{"compound": "ordered Ba₀.₅Sr₀.₅MgSe₀.₅S₁.₅", "space_group": "Pmm2", "method": "PBEsol", "electron band mass [mₑ]": 0.47}
{"compound": "Sr₂ScTaO₆", "space_group": "P4/mmm", "method": "PBEsol", "Hill-averaged shear modulus GH [GPa]": 99.15, "E_Hill [GPa]": 247.5, "c11 [GPa]": 281.5, "c12 [GPa]": 118.5, "c13 [GPa]": 80.16}
{"compound": "CaRhP", "space_group": "P6₃/mmc", "system": "on the lattice of CaAuP", "method": "HSE03", "largest atomic spin magnetic moment [μB]": 0.010}
{"compound": "carbon disulfide (CS₂)", "space_group": "R-3c", "system": "at 4 GPa", "method": "r2SCAN+rVV10", "calculated direct gap Eg,dir [eV]": 2.441}
{"compound": "SrPb₂Bi", "space_group": "P4/mmm", "method": "HSE06", "mean atomic volume [Å³ per atom]": 31.8}
{"compound": "AlSb", "space_group": "F-43m", "system": "+1.5% biaxial strain in the (110) plane", "observed": "unstrained AlSb (zincblende, F-43m): static permittivity 11", "method": "r2SCAN", "low-frequency dielectric constant": 11.8}
{"compound": "TiMoSSe₃", "space_group": "P3m1", "method": "HSE06+D3(BJ)", "calculated electronic band gap [eV]": 0.00}
{"compound": "SnSiC", "space_group": "P-3m1", "system": "-3% uniaxial strain along [1-100]", "method": "rVV10", "density of states within about 0.2 eV of the Fermi energy [states/eV per atom]": 0.118}
{"compound": "RuGa2", "space_group": "Fddd", "system": "+0.75% biaxial strain in the (001) plane", "method": "SCAN+rVV10", "E_strain [meV atom⁻¹]": 2.008, "⟨σ∥⟩ (tension positive) [GPa]": 2.357}
{"compound": "cubic antiperovskite Sr₃GeO", "system": "on the lattice of Sr3SnO", "method": "LDA", "remark": "without LO-TO splitting", "highest phonon wavenumber at q = 0 (without LO–TO splitting) [cm-1]": 266}
{"compound": "Hf₄LiCu", "space_group": "Cmmm", "method": "PBEsol", "calculated electronic band gap [eV]": 0.00}
{"compound": "WV₂B₆", "space_group": "P6/mmm", "method": "PBEsol", "B0 [GPa]": 316}
{"compound": "TaNb₂W₂Ti", "space_group": "Cmmm", "method": "PBEsol", "remark": "without LO-TO splitting", "highest phonon wavenumber at q = 0 (without LO–TO splitting) [cm-1]": 207}
{"compound": "Zr₂TiNi", "space_group": "P4mm", "method": "MACE-MPA-0 (machine-learned potential)", "Hill-averaged shear modulus GH [GPa]": 30.20, "E_Hill [GPa]": 82.77, "c11 [GPa]": 159.6, "c12 [GPa]": 70.92, "c13 [GPa]": 92.18, "c33 [GPa]": 128.0}
{"compound": "CdHg3ZnSe5", "space_group": "R3m", "method": "PBEsol", "B0 [GPa]": 53}
{"compound": "ordered FeSi₀.₅Ge₀.₅", "space_group": "P4/mmm", "method": "TPSS", "density of states within about 0.4 eV of the Fermi energy [states/eV per atom]": 0.510, "alloy formation enthalpy from the Pm-3m parent compounds FeSi and FeGe [meV atom⁻¹]": 43.05}